Simulation summary

1. HfRuPtSi2 (I-4m2), (100) surface, 3.9 Å film: DFT-PBEsol surface energy 2.04 J/m²
2. (010)-oriented Hg3Se2Te surface (Cc), thickness t = 13.3 Å: r2SCAN+D4+SOC (remark: doubtful: it includes the strain energy of another functional's geometry) surface energy 0.24 J/m²